First-principles data

We ran a mean-field microkinetic model on RPBE//rev-vdW-DF2 (worse than guessing on published processes) on the thermal ALD cycle Co(CH2CHCH2)(CO)3 → purge → SiH3Cl → purge for CoSi2 on the Si-terminated (111) surface of CoSi2 (doses: 10 Pa for 2 s then 100 Pa for 10 s, with 5 s purges) (remark: this model missed its lab check; growth from the precursor alone may be false; the model has no sink for the precursor's carbon, so any that stays limits growth; some by-products' volatility is assumed; saturation is unsure, as dense layers rebuild the surface; no growth of CoSi2; that may be false, as this functional puts deposition too far uphill) and found that its net growth per cycle (GPC) of Co at 100 °C is 0.00 atoms/nm², its net growth per cycle (GPC) of Si at 100 °C is 0.00 atoms/nm², its net growth per cycle (GPC) of Co at 200 °C is 0.00 atoms/nm², its net growth per cycle (GPC) of Si at 200 °C is 0.00 atoms/nm², its net growth per cycle (GPC) of Co at 400 °C is 0.00 atoms/nm² and its net growth per cycle (GPC) of Si at 400 °C is 0.00 atoms/nm².